First-principles data

Be$_7$Se$_2$I$_{10}$ (space group C222) | HSE06 | theoretical smallest valence-to-conduction band separation at the same k-point 4.29 eV
BaCuGaH$_6$ (space group P3m1) | HSE06 | theoretical smallest valence-to-conduction band separation at the same k-point 2.10 eV
caesium hexafluorohafnate (space group Fm$\bar{3}$m) | HSEsol | theoretical smallest valence-to-conduction band separation at the same k-point 9.44 eV | volumetric mass density 4.76 g/cc | formation energy with respect to competing phases 27 meV atom⁻¹
CsIO4 (space group I41/a) | HSE06 | theoretical smallest valence-to-conduction band separation at the same k-point 4.73 eV
CsSbTe3 (space group P21/c) | HSE06 | theoretical smallest valence-to-conduction band separation at the same k-point 0.94 eV
BaAlSiH (space group P3m1) | HSE06 | theoretical smallest valence-to-conduction band separation at the same k-point 1.66 eV | volumetric mass density 3.83 g/cc | formation energy with respect to competing phases -72 meV atom⁻¹
TbVO4 (space group I41/amd) | HSE06 (remark: 4f levels left out) | theoretical smallest valence-to-conduction band separation at the same k-point 4.49 eV
NaPS3 (space group C2221) | HSE06 | theoretical smallest valence-to-conduction band separation at the same k-point 3.99 eV
CuAl$_2$PN$_4$ (space group I$\bar{4}$2m) | r2SCANh | theoretical smallest valence-to-conduction band separation at the same k-point 3.84 eV | volumetric mass density 4.29 g/cc
Li5Fe3Ga2O10 (space group Pm) | r2SCAN+U | theoretical smallest valence-to-conduction band separation at the same k-point 3.69 eV
Na$_2$La$_2$O$_2$I$_5$ (space group C2/m) | HSE06 | theoretical smallest valence-to-conduction band separation at the same k-point 2.78 eV
Ge3Sb4O12 (space group R3) | PBE | theoretical smallest valence-to-conduction band separation at the same k-point 4.15 eV
Li$_2$TeBr$_6$ (space group P$\bar{3}$1m) | HSE06 | theoretical smallest valence-to-conduction band separation at the same k-point 2.89 eV
CaAc$_2$GeO$_6$ (space group R$\bar{3}$) | HSE06 | theoretical smallest valence-to-conduction band separation at the same k-point 6.34 eV | volumetric mass density 8.11 g/cc | formation energy with respect to competing phases 51 meV atom⁻¹
arsenic(V) chloride (space group I4$_1$/amd) | r2SCAN+D3 | theoretical smallest valence-to-conduction band separation at the same k-point 1.70 eV
CaLu$_2$HfO$_6$ (space group R3) | HSE06 | theoretical smallest valence-to-conduction band separation at the same k-point 6.18 eV
SrSnN2 (space group R-3m) | HSE06 | theoretical smallest valence-to-conduction band separation at the same k-point 2.29 eV | volumetric mass density 6.83 g/cc | formation energy with respect to competing phases 149 meV atom⁻¹
antimony telluride iodide (space group P3m1) | HSE06 | theoretical smallest valence-to-conduction band separation at the same k-point 1.23 eV
MnClF (space group Pmn2$_1$) | r2SCAN+U+rVV10 | theoretical smallest valence-to-conduction band separation at the same k-point 4.02 eV
copper metastannate (space group P$\bar{1}$) | r2SCAN | theoretical smallest valence-to-conduction band separation at the same k-point 1.69 eV
Eu2MgF6 (space group P-3) | r2SCAN | theoretical smallest valence-to-conduction band separation at the same k-point 1.30 eV
Ac$_2$SnI$_2$ (space group R$\bar{3}$m) | HSE06 | theoretical smallest valence-to-conduction band separation at the same k-point 0.82 eV
AgBrCl (space group C2/m) | HSE06 | theoretical smallest valence-to-conduction band separation at the same k-point 2.24 eV
MnFeO(AsO$_4$) (space group C2/c) | r2SCAN+U | theoretical smallest valence-to-conduction band separation at the same k-point 1.48 eV